Simulation summary

When β-BaB4O7 is calculated with DFT-r2SCAN, the highest polar longitudinal optical phonon frequency is 1348 cm-1.
We ran r²SCAN+rVV10 on AuBiO2 (space group P21/m) (remark: without LO-TO splitting) and found that its highest optical phonon frequency at Γ is 617 cm-1.
We ran DFT-r2SCAN on O 1s core-level photoemission in monoclinic IrBaO3 (space group C2/m) (reference: IrO2, in space group 136) and found that its binding energy with respect to EF is 529.29 eV, its ΔBE is -0.71 eV, its ΔBE (initial-state contribution) is -0.98 eV and its final-state contribution to the core-level shift is 0.27 eV.
We ran r²SCAN+U on K2NiF4-type NiRb2F4 and found that its volume is 16.4 Å³ per atom.
When Li2O2 (space group P-62m) is calculated with DFT-r2SCAN, the root-mean-square displacement of Li along one axis at 0 K is 0.082 Å and the root-mean-square displacement of O along one axis at 0 K is 0.060 Å.
When MoSc3O6 (space group R-3) is calculated with r²SCAN+U and HSE06, the wavenumber of the most intense infrared band is 417 cm-1, the band strength A of the most intense IR absorption is 1903 km/mol, the infrared intensity sum is 9773 km/mol and the highest polar longitudinal optical phonon frequency is 724 cm-1.
We ran DFT-r2SCAN on Ca2CdP2 (space group Cmc21) and found that its wavenumber of the most intense infrared band is 222 cm-1, its band strength A of the most intense IR absorption is 541 km/mol, its infrared intensity sum is 2664 km/mol and its highest polar longitudinal optical phonon frequency is 341 cm-1.
When holes in AgLa5S8 (space group I-4) is calculated with r²SCAN+SOC, the peak thermoelectric power factor per relaxation time at room temperature is 12 ×10¹⁰ W/(m K² s), the peak thermoelectric power factor per relaxation time at 600 K is 21 ×10¹⁰ W/(m K² s) and the peak thermoelectric power factor per relaxation time at 900 K is 23 ×10¹⁰ W/(m K² s).
When holes in ZrGeF6 (space group P2/c) is calculated with HSE06+SOC, the Seebeck coefficient α for a doping density of 1e+18/cm³ at 600 K is 741 μV K⁻¹, the Seebeck coefficient α for a doping density of 1e+19/cm³ at 600 K is 543 μV K⁻¹, the Seebeck coefficient α for a doping density of 1e+20/cm³ at 600 K is 346 μV K⁻¹ and the Seebeck coefficient α for a doping density of 1e+21/cm³ at 600 K is 163 μV K⁻¹.
When CaSnO3 (space group Pnma) is calculated with DFT-r2SCAN, the ω_max is 726 cm-1, the highest zone-center longitudinal optical phonon frequency is 726 cm-1, the arithmetic mean of the phonon frequencies is 338 cm-1, the equivalent Debye temperature for the first phonon frequency moment is 648 K, the maximum phonon gap width Δω_max is 42 cm-1 and the ZPVE is 62.8 meV per atom.
We ran DFT-r2SCAN on Ca2MgN2 (space group P21/c) (at 600 K) and found that its frequency at 50% cumulative lattice thermal conductivity is 70 cm-1 and its frequency at 90% cumulative lattice thermal conductivity is 196 cm-1.
We ran r²SCAN+rVV10 and r²SCAN on HfP2S6 (space group R3) (remark: signs depend on the cell's orientation) and found that its piezoelectric stress coefficient e11 is 0.00 C m⁻², its piezoelectric stress coefficient e14 is 0.01 C m⁻², its piezoelectric stress coefficient e15 is 0.02 C m⁻², its piezoelectric stress coefficient e22 is 0.06 C m⁻², its piezoelectric stress coefficient e31 is 0.00 C m⁻² and its piezoelectric stress coefficient e33 is 0.00 C m⁻².